First-principles data

According to PBEsol on rescaled r2SCAN geometries, a free-standing 1.17 nm thick (001) film of WSi2 (I4/mmm) (9 atomic layers, both faces Si-terminated and cut 1.29 Å above the next W layer) has a DOS at EF of 0.482 states/(eV atom).
At the RPBE//rev-vdW-DF2 level, the reaction SiHI* → SiH* + I* on Si-terminated Mo3Si(110) shows an Ea from the adsorbed reactant of 0.08 eV.
At the harmonic transition-state theory on rev-vdW-DF2 level, CH3NC* → CH2NC* + H* on Ni(111) (remark: this method missed its lab check on barriers) shows a log10 of the rate constant of the forward reaction in s⁻¹ at 200 °C of 0.5, a log10 of the rate constant of the forward reaction in s⁻¹ at 300 °C of 2.3, a log10 of the rate constant of the forward reaction in s⁻¹ at 400 °C of 3.6 and a base-10 logarithm of the per-site reverse rate constant in s⁻¹ at 300 °C and unit coverages of 5.6.
According to DFT (PBEsol), the band of the C-H stretch of CH3 bonded to N (the 2nd highest in wavenumber of 3 such; 3 modes per cell) at the reacting site after the step N-H* + SiMe2(NMe2)2 → N-SiMe(NMe2)2* + CH4 on β-Si3N4(0001) with 6.0 NH2/nm² and 6.0 NH/nm² (lateral cell size 1.5 nm²) (remark: not checked against measurements; the product may have lower forms; rough, from few k-points) has an IIR per cell (in-plane, x + y) of 250 km/mol.
At the r2SCAN ΔSCF on r2SCAN+rVV10 geometries level, an N atom (bonded to 2 Si and 2 Ni of the surface) of reacted NF3 (split into N (on Ni and Si) and 3 × F (on Si)) on bare Pnma-NiSi(010) (shortest cell edge along b) (0.89 nm⁻² coverage) (remark: its lab check passed, but had no case like this; the thin slab distorts; the surface is metastable, as it has a lower form; other products may be lower) shows a N 1s BE (vs. EF, one-point calibration to experiment) of 396.79 eV.
According to HISS, V_N defect in the interface region of Si3N4 on Si(111) (2.2 Å into the a-Si3N4 layer from interface 2, bonded to 3 Si, EF at EV(Si), reference: N2 molecules) (remark: one site in one model; not checked against measurements) has a formation energy (q = +1) of 4.34 eV, a formation energy (q = 0) of 5.59 eV and a formation energy (q = -1) of 5.30 eV.
At the rev-vdW-DF2//r2SCAN+rVV10 level, benzene adsorbed on 4H-SiC(0001), with one OH on each top Si atom (adsorbed as the whole molecule, 1.02 per square nanometre) (remark: not checked against measurements; an idealized termination) shows an adsorption energy, defined as E(adsorbate/surface) − E(surface) − E(free adsorbate) of -0.38 eV.
According to r2SCAN on r2SCAN+rVV10 geometries, an O atom (bonded to Mo; one of 2 alike) of intact adsorbed MoO2Cl2 on Si(100)-(2×1) with every dimer capped by one OH and one H, the OH groups aligned on one side of the row (0.85 nm⁻² coverage) (remark: at best metastable, as a reacted form is lower; less sure, as electrons probably drifted into a level that the hole pulls down) has a Bader charge on O in the core-hole state, including the charge of the hole of -0.60 e and a ΔN_Bader of the adsorbate (core-hole state minus ground state, overestimates charge transfer) of 0.52.
According to LAK on r2SCAN geometries, a Zn atom (neighbours O at 1.91, 1.93, 2.00 and 2.16 Å; H at 1.67 Å; nearest metal Zn at 2.81 Å; 1.67 Å from the defect) at interstitial H (charge 0; as H on metal; nearest metals Zn at 1.7 Å, Zn at 1.7 Å, Ga at 2.8 Å, In at 3.1 Å and In at 3.2 Å) in amorphous InGaZnO4 quenched at 3 K/ps (remark: a learned potential made the glass; the structure isn't a minimum in HSE06; this form is never the stable one in HSE06) has a s-channel spin population in the atom's projector augmented-wave sphere of -0.014 electrons, an on-site p spin magnetisation within the PAW radius of -0.002 electrons and a d-orbital spin population in the atom's PAW sphere of 0.098 electrons.
At the r2SCAN+rVV10 level, a rearranged form of amorphous SiO2 with OH, after replacing 0.7 OH per nm² by F (1.45 nm² cell) (remark: one patch of a glass that a learned potential made) shows a number of broken back bonds per cell of 0.0.
According to PW6B95-D3(BJ)//ωB97X-D3(BJ), AlH(CH3)2 + NH2 → AlH(CH2)(CH3) + NH3 (abstraction, gas phase) has an enthalpy of reaction at 298 K of -35.4 kJ/mol.
At the HSE06 on r2SCAN geometries level, a Ga atom (neighbours O at 1.87, 1.88, 1.89, 1.94 and 2.11 Å; nearest metal Ga at 2.92 Å; 3.05 Å from the defect) at interstitial H (charge 0; as H on metal; nearest metals Ga at 1.7 Å, Ga at 2.7 Å, In at 2.9 Å, Ga at 3.0 Å and Ga at 3.1 Å) in non-crystalline In–Ga–Zn oxide with [In]:[Ga]:[Zn] = 1:2:1 (remark: a learned potential made the glass; this form is never the stable one in HSE06) shows a s-channel spin population in the atom's projector augmented-wave sphere of 0.000 electrons, an on-site p spin magnetisation within the PAW radius of -0.001 electrons and a d-orbital spin population in the atom's PAW sphere of 0.000 electrons.